Computed values

Within r2SCAN + one-dimensional multiphonon theory with HSE06 coupling, Ge on Si's site next to S on C's site in 4H-SiC (space group P63mc) (on the hexagonal site of C and the hexagonal site of Si, net spin 0 μB at charge +2 and 1 μB at charge +1) (remark: the pair isn't bound at some charges; from an extrapolated curve; near or past the s-wave limit, so it only shows fast capture; such values missed their lab check badly, and real capture can be far faster) is found to have a direct multiphonon electron capture cross-section at 300 K, charge state +2 of 3.3e-13 cm². Within HSE06 + one-dimensional multiphonon theory, F on O's site next to a vacancy of Ga in beta-Ga2O3 (space group C2/m) (on the Ga site with 4 O neighbours at a mean 1.84 Å and the O site with 3 Ga neighbours at a mean 1.91 Å, net spin 1 μB at charge -1 and 0 μB at charge -2, in a metastable form at charge -1) (remark: the carrier changes its orbital on the way; the host also self-traps holes; from an extrapolated curve; other routes probably dominate; such values missed their lab check badly, and real capture can be far faster) is found to have a σp (direct multiphonon, 300 K, q = -2) of 3e-15 cm², a σp (direct multiphonon, 150 K, q = -2) of 5e-15 cm², a σp (direct multiphonon, 450 K, q = -2) of 2.3e-15 cm², a hole capture coefficient Cp at 300 K by direct multiphonon capture, initial charge state -2 of 1.8e-08 cm³/s and an activation energy of the hole capture cross section near 300 K for charge state -2 of -0.02 eV. Mn on Ga's site next to Sn on Ga's site in wurtzite GaN (space group P63mc) (net spin 4 μB at charge +1 and 5 μB at charge 0) was studied in HISS + one-dimensional multiphonon theory with HSE06 coupling (remark: other routes probably dominate; such values missed their lab check badly, and real capture can be far faster), where its direct multiphonon electron capture cross-section at 300 K, charge state +1 equals 2.6e-23 cm². Within DD-r2SCAN + one-dimensional multiphonon theory with HSE06 coupling, Sb on Si's site next to Zn on Si's site in diamond cubic Si (space group Fd-3m) (net spin 1 μB at charge 0 and 0 μB at charge -1) (remark: the carrier changes its orbital on the way; from an extrapolated curve; other routes probably dominate; such values missed their lab check badly, and real capture can be far faster) is found to have a σp (direct multiphonon, 300 K, q = -1) of 1.1e-14 cm². The (W(Hf) + V(Hf)) complex in monoclinic hafnium oxide (space group P21/c, monoclinic) (spin-polarized, total moment 1 μB at charge state +1 and 0 μB at charge state 0, not the lowest-energy structure but a metastable one at charge state 0) was studied in HISS + one-dimensional multiphonon theory with HSE06 coupling (remark: one charge is never the lowest (negative U); the host also self-traps holes; from an extrapolated curve; near or past the s-wave limit, so it only shows fast capture; depends on where the coupling is taken; such values missed their lab check badly, and real capture can be far faster), where its σp (direct multiphonon, 300 K, q = 0) equals 6.4e-15 cm².